## corundum (alumina), vacancy–fluorine complex (v_O–F_O), charge 0, spin 1/2, about C1 symmetry, nucleus: Al with 4 O at 1.84 to 1.97 Å and 1 F at 2.07 Å, 2.62 Å from the atom with the most spin
r²SCAN on HSE06 geometries results
remark: the sign means little, as η is near 1
quadrupole coupling eQVzz/h of ²⁷Al: -11.3 MHz